We ran r2SCAN+rVV10 on a C atom (bonded to 2 O and C, and to O of the surface) of intact adsorbed acetic acid on pristine (-111) facet of m-ZrO2 (coverage 0.75 per nm²) (remark: at best metastable, as a reacted form is lower) and found that its d_min(C–O) is 1.34 angstrom, its d_max(C–O) is 1.49 angstrom, its C–C bond length is 1.51 angstrom, its distance from adsorbate C to the bonded surface O atom is 1.43 angstrom and its Δz above the uppermost heavy atom of the adsorbate-free surface is 0.9 angstrom.
We ran r2SCAN+rVV10 on a C atom (in C2F3O2; bonded to 2 O and C) of the adsorbed product of the step OH* + CF3COOH → O2CCF3* + H2O on hydroxylated MgO(111), with 13.1 bridging OH per nm² (coverage 1.09 per nm²) (remark: the product may have lower forms) and found that its d_min(C–O) is 1.22 angstrom, its d_max(C–O) is 1.28 angstrom, its C–C bond length is 1.57 angstrom and its Δz above the uppermost heavy atom of the adsorbate-free surface is 1.6 angstrom.
We ran r2SCAN+rVV10 on a C atom (bonded to 2 O and C) of intact adsorbed tBuCOOH on dehydrated amorphous SiO2 with strained, exposed Si sites and 1.4 free OH/nm² (coverage 0.69 per nm²) (remark: one small patch, and a learned potential made the glass; the surface is metastable, as it has a lower form; at best metastable, as a reacted form is lower) and found that its d_min(C–O) is 1.27 angstrom, its d_max(C–O) is 1.28 angstrom, its C–C bond length is 1.50 angstrom and its Δz above the uppermost heavy atom of the adsorbate-free surface is 0.4 angstrom.
When a C atom (in CHO2; bonded to 2 O, and to Rh of the surface) of reacted HCOOH (split into CHO2 (on Rh) and H (on Rh)) on pristine Rh(111) (coverage 1.01 per nm²) is calculated with r2SCAN+rVV10 (remark: other products may be lower), the d_min(C–O) is 1.25 angstrom, the d_max(C–O) is 1.33 angstrom, the distance from adsorbate C to the bonded surface Rh atom is 1.97 angstrom and the Δz above the uppermost heavy atom of the adsorbate-free surface is 1.9 angstrom.
We ran r2SCAN+rVV10 on a C atom (in CHO2; bonded to 2 O, and to Ru of the surface) of reacted HCOOH (split into CHO2 (on Ru) and H (on Ru)) on bare Ru(0001) (coverage 0.99 per nm²) (remark: other products may be lower) and found that its d_min(C–O) is 1.26 angstrom, its d_max(C–O) is 1.33 angstrom, its distance from adsorbate C to the bonded surface Ru atom is 2.03 angstrom and its Δz above the uppermost heavy atom of the adsorbate-free surface is 1.9 angstrom.
When a C atom (in a molecule with no bond to the surface; bonded to 2 O and C) of intact adsorbed acetic acid on NH2/NH-terminated β-Si3N4(0001) with 6.0 NH2 nm⁻² and 6.0 NH nm⁻² (coverage 0.67 per nm²) is calculated with r2SCAN+rVV10, the d_min(C–O) is 1.22 angstrom, the d_max(C–O) is 1.32 angstrom, the C–C bond length is 1.50 angstrom and the Δz above the uppermost heavy atom of the adsorbate-free surface is 2.5 angstrom.
We ran r2SCAN+rVV10 on a C atom (bonded to 2 O and C) of intact adsorbed tBuCOOH on amorphous Al2O3 surface with OH at an areal density of 7.2 nm⁻² (coverage 0.90 per nm²) (remark: one small patch, and a learned potential made the glass; the surface is metastable, as it has a lower form) and found that its d_min(C–O) is 1.24 angstrom, its d_max(C–O) is 1.31 angstrom, its C–C bond length is 1.51 angstrom and its Δz above the uppermost heavy atom of the adsorbate-free surface is 0.6 angstrom.
We ran r2SCAN+rVV10 on a C atom (bonded to 2 O and C) of intact adsorbed EtCOOH on clean TiN(100) surface (coverage 0.86 per nm²) (remark: at best metastable, as a reacted form is lower) and found that its d_min(C–O) is 1.23 angstrom, its d_max(C–O) is 1.31 angstrom, its C–C bond length is 1.50 angstrom and its Δz above the uppermost heavy atom of the adsorbate-free surface is 3.0 angstrom.
We ran r2SCAN+rVV10 on a C atom (in C2H3O2; bonded to 2 O and C) of reacted acetic acid (split into C2H3O2 (on Zn) and H (on O)) on hydroxylated wurtzite ZnO(0001) with a bridging OH density of 5.6 × 10¹⁴ cm⁻² (coverage 0.92 per nm²) (remark: the slab has an unscreened polarization field; other products may be lower) and found that its d_min(C–O) is 1.26 angstrom, its d_max(C–O) is 1.27 angstrom, its C–C bond length is 1.51 angstrom and its Δz above the uppermost heavy atom of the adsorbate-free surface is 1.3 angstrom.
When a C atom (in CO2; bonded to 2 O, and to C of the surface) of reacted CO2 (turned into C2H3O2 (with CH3 from the slab, on Si)) on Si(111) slab with every first-layer Si terminated by a single CH3 (coverage 0.87 per nm²) is calculated with r2SCAN+rVV10 (remark: other products may be lower), the d_min(C–O) is 1.21 angstrom, the d_max(C–O) is 1.33 angstrom, the C–C bond length to the surface is 1.50 angstrom and the Δz above the uppermost heavy atom of the adsorbate-free surface is 0.8 angstrom.
We ran r2SCAN+rVV10 on a C atom (bonded to 2 O and C, and to Ir of the surface) of intact adsorbed CF3COOH on pristine Ir(111) (coverage 0.98 per nm²) and found that its d_min(C–O) is 1.34 angstrom, its d_max(C–O) is 1.51 angstrom, its C–C bond length is 1.54 angstrom, its distance from adsorbate C to the bonded surface Ir atom is 2.10 angstrom and its Δz above the uppermost heavy atom of the adsorbate-free surface is 2.0 angstrom.
We ran r2SCAN+rVV10 on a C atom (bonded to 2 O and C) of intact adsorbed acetic acid on pristine Cu(111) (coverage 1.14 per nm²) and found that its d_min(C–O) is 1.23 angstrom, its d_max(C–O) is 1.32 angstrom, its C–C bond length is 1.49 angstrom and its Δz above the uppermost heavy atom of the adsorbate-free surface is 3.1 angstrom.
We ran r2SCAN+rVV10 on a C atom (bonded to 2 O and C, and to Mo of the surface) of intact adsorbed EtCOOH on pristine Mo(110) (coverage 0.89 per nm²) and found that its d_min(C–O) is 1.44 angstrom, its d_max(C–O) is 1.45 angstrom, its C–C bond length is 1.50 angstrom, its distance from adsorbate C to the bonded surface Mo atom is 2.17 angstrom and its Δz above the uppermost heavy atom of the adsorbate-free surface is 2.1 angstrom.